Computed values

Calculations on Sn3GaCuO8 (Cm) with DFT-HSE06 yield an electronic density of states near the Fermi level (within about 0.4 eV) of 0.090 states/eV per atom.
With M11-L, we obtain for W3NbS2Se6 (Imm2) an electronic density of states near the Fermi level (within about 0.4 eV) of 0.331 states/eV per atom.
With DFT-PBEsol, we obtain for a neutral gold self-interstitial (Au_i) in AuPd5Sr8 (I-4) (28-atom host supercell) an electronic density of states near the Fermi level (within about 0.4 eV) of 0.455 states/eV per atom.
With DFT-r2SCAN, we obtain for a neutral aluminum-on-ruthenium antisite defect (AlRu) (next to 9 Al, 4 Cu and 1 Ru) in Al6CuRu3 (Amm2) (30-atom host supercell) an electronic density of states near the Fermi level (within about 0.4 eV) of 0.249 states/eV per atom.
Calculations on a neutral tellurium vacancy (VTe) in ordered ScTe0.5Se0.5 (R-3m) (28-atom host supercell) with DFT-PBEsol yield an electronic density of states near the Fermi level (within about 0.4 eV) of 0.623 states/eV per atom.
With MS0, we obtain for ZrScBa2O6 (Fm-3m) an electronic density of states near the Fermi level (within about 0.4 eV) of 0.683 states/eV per atom.
Calculations on a neutral lanthanum-on-yttrium antisite defect (LaY) in Y2LaMg5 (I4/mmm) (40-atom host supercell) with HISS yield an electronic density of states near the Fermi level (within about 0.4 eV) of 0.554 states/eV per atom.
With BLYP, we obtain for CaIrO3 (P6322) an electronic density of states near the Fermi level (within about 0.4 eV) of 0.470 states/eV per atom.
With DFT-HSE06, we obtain for an iron dopant on a palladium site (FePd) (site 2 of 2) in AlPd2 (Pnma) (site fraction 1/16) an electronic density of states near the Fermi level (within about 0.4 eV) of 0.256 states/eV per atom, a degree of spin polarisation around E_F of -1.68 %, a M_tot per cell of 3.715 Bohr magnetons and a maximum spin magnetic moment on a single atom of 3.517 Bohr magnetons.
With DFT-PBEsol, we obtain for Pd2Pt5Y (Pbam) an electronic density of states near the Fermi level (within about 0.4 eV) of 1.049 states/eV per atom.
With DFT-r2SCAN, we obtain for Y2MnSi2 (C2/m) an electronic density of states near the Fermi level (within about 0.4 eV) of 0.403 states/eV per atom and a maximum spin magnetic moment on a single atom of 3.594 Bohr magnetons.
With SG4, we obtain for InPd4Y5 (P4/mmm) an electronic density of states near the Fermi level (within about 0.4 eV) of 0.669 states/eV per atom.
Calculations on FeCoAl2 (Pmma) with DFT (LDA) yield an electronic density of states near the Fermi level (within about 0.4 eV) of 0.790 states/eV per atom, a degree of spin polarisation around E_F of -34.57 % and a maximum spin magnetic moment on a single atom of 0.530 Bohr magnetons.
With DFT (LDA), we obtain for Bi3Pt4SbSe4 (Cm) (remark: doubtful: the average over energy may be far from the value at the Fermi level itself, and can even change the other way) an electronic density of states near the Fermi level (within about 0.4 eV) of 0.424 states/eV per atom.
With rev-vdW-DF2, we obtain for a hafnium dopant on a tungsten site (HfW) in Fe3W2Si (P6_3/mmc) (dopant: Hf, 8.33%) an electronic density of states near the Fermi level (within about 0.4 eV) of 1.130 states/eV per atom, a degree of spin polarisation around E_F of -26.18 %, a M_tot per cell of 24.29 Bohr magnetons and a maximum spin magnetic moment on a single atom of 1.373 Bohr magnetons.
Calculations on a palladium dopant on a cobalt site (PdCo) in CoRuTaTi (Pmmm) (site fraction 1/8) with DFT-r2SCAN yield an electronic density of states near the Fermi level (within about 0.4 eV) of 0.561 states/eV per atom, a degree of spin polarisation around E_F of 28.05 %, a M_tot per cell of 12.71 Bohr magnetons and a maximum spin magnetic moment on a single atom of 1.669 Bohr magnetons.
With DFT-PBEsol, we obtain for a neutral calcium self-interstitial (Ca_i) in Ga4NiRh3Ca2 (P-4m2) (30-atom host supercell) an electronic density of states near the Fermi level (within about 0.4 eV) of 0.431 states/eV per atom.
Calculations on PtRhTiMg (P-42m) with AM05 (remark: doubtful) yield an electronic density of states near the Fermi level (within about 0.4 eV) of 0.694 states/eV per atom.
Calculations on a neutral magnesium vacancy (VMg) in In3Pd4Mg (I4/mmm) (32-atom host supercell) with optB86b-vdW yield an electronic density of states near the Fermi level (within about 0.4 eV) of 0.382 states/eV per atom.
With r²SCAN+D3(BJ), we obtain for a neutral C vacancy (site 1 of 2) in Ti3VC3 (Cmcm) (28-atom cell) (remark: doubtful: the average over energy may be far from the value at the Fermi level itself, and can even change the other way) an electronic density of states near the Fermi level (within about 0.4 eV) of 0.451 states/eV per atom.
With DFT-PBEsol, we obtain for a neutral molybdenum vacancy (VMo) (site 5 of 5) in Mo14WNb (P4/mmm) (32-atom host supercell) an electronic density of states near the Fermi level (within about 0.4 eV) of 0.596 states/eV per atom.
Calculations on RuIr3O8 (Immm) with DFT-r2SCAN yield an electronic density of states near the Fermi level (within about 0.4 eV) of 0.463 states/eV per atom.
With BLYP, we obtain for RhMo2Nb (Ama2) an electronic density of states near the Fermi level (within about 0.4 eV) of 1.155 states/eV per atom.
Calculations on an aluminum dopant on a tin site (AlSn) (site 1 of 3) in Sn2PtLa (P2_1/m) (site fraction 1/16) with HSE12s yield an electronic density of states near the Fermi level (within about 0.4 eV) of 0.317 states/eV per atom.
Calculations on a neutral nitrogen vacancy (Vac_N) (site 4 of 4) in W3V2CN4 (P3m1) (40-atom host supercell) with DFT-HSE06 yield an electronic density of states near the Fermi level (within about 0.4 eV) of 0.200 states/eV per atom.
Calculations on a neutral scandium vacancy (VSc) (5-fold site) in Sc7As2Te2 (Imm2) (33-atom host supercell) with r²SCAN+SOC (remark: doubtful: the average over energy may be far from the value at the Fermi level itself, and can even change the other way) yield an electronic density of states near the Fermi level (within about 0.4 eV) of 0.870 states/eV per atom.
Calculations on a neutral vanadium self-interstitial in Pt2Sn2VSe10 (P-3m1) (45-atom host supercell) with rVV10 yield an electronic density of states near the Fermi level (within about 0.4 eV) of 0.414 states/eV per atom, a degree of spin polarisation around E_F of 47.37 %, a M_tot per cell of 6.897 Bohr magnetons and a maximum spin magnetic moment on a single atom of 1.876 Bohr magnetons.
Calculations on Cu5Au (Cmmm) with DFT-HSE06 yield an electronic density of states near the Fermi level (within about 0.4 eV) of 0.215 states/eV per atom.
With r²SCAN+SOC, we obtain for Si substituting for In in Au5InGe (P4/mmm) (1 in 4) an electronic density of states near the Fermi level (within about 0.4 eV) of 0.304 states/eV per atom.
With r²SCAN-L, we obtain for a neutral ruthenium-on-niobium antisite defect (RuNb) in Pd5RuNb2 (Pbam) (32-atom host supercell) an electronic density of states near the Fermi level (within about 0.4 eV) of 0.684 states/eV per atom.
With rev-vdW-DF2, we obtain for a neutral aluminum vacancy (VAl) in Al2CoTa (P4/mmm) (32-atom host supercell) an electronic density of states near the Fermi level (within about 0.4 eV) of 0.481 states/eV per atom.
With BEEF-vdW, we obtain for Cs substituting for Ba in BaRh2Zn2 (I4/mmm) (1 in 5) an electronic density of states near the Fermi level (within about 0.4 eV) of 0.569 states/eV per atom.